PET-OMAD-S (machine-learned potential) gives triclinic AlIn5As2P4 [No. 1] an incompressibility of 63 GPa.